Computed values

| compound | symmetry | case | theory | remark | surface energy [J/m2] |
|---|---|---|---|---|---|
| Be2SeTe(110) slab | I-42d | 5.7 Å slab | PBEsol+D3 | doubtful: it includes the strain energy of another functional's geometry | 0.76 |